Calculated properties

At the ωB97X-D3(BJ) level, the reactant complex (RC) of the protolysis RhCl3(g) + PH3(g) → Rh(PH2)Cl2(g) + HCl(g) (S = 0) shows a rhodium–chlorine distance for the bond that the reaction cleaves of 2.27 angstrom, a Mayer bond order (MBO) of the Rh–Cl bond cleaved during the reaction of 0.90, a hydrogen–phosphorus distance for the bond that the reaction cleaves of 1.40 angstrom, a Mayer bond order (MBO) of the H–P bond cleaved during the reaction of 0.94, a distance between the Rh and P atoms that become bonded in the reaction of 2.14 angstrom and a Rh–P Mayer BO (bond made in the reaction) of 1.13. According to ωB97X-D3(BJ), the gas-phase conversion of RhCl(PF3)2 to Rh(SiCl3)(PF3)2 via silylation by SiHCl3 with release of HCl has a distance between the Rh and Cl atoms of the reacting bond in the first reactant of 2.26 angstrom, a Mayer bond index for the Rh-Cl bond that reacts in the first reactant of 0.86, a Hirshfeld partial charge on the Rh atom of the first reactant of 0.13 e, a length of the reacting H–Si bond in the second reactant of 1.47 angstrom and a Mayer bond order of the second reactant's reacting hydrogen–silicon bond of 0.94.